## hydroxyl-covered (0001) face of alpha-Al2O3 bearing 15.3 bridged OH groups per square nanometre, C atom (bonded to 3 C; 3.8 Å above the adsorbate-free surface's top heavy atom) of intact adsorbed Mg(EtCp)2, surface coverage 0.73 nm⁻²
r2SCAN on r2SCAN+rVV10 geometries results
remark: partly dissociated, with a bond stretched by over 18%
ground-state QTAIM charge of C: -0.10 e
Bader charge of C with the core hole (hole charge included): -1.23 e
Bader electrons gained by the adsorbate upon core-hole creation (overestimates the charge transfer): 0.09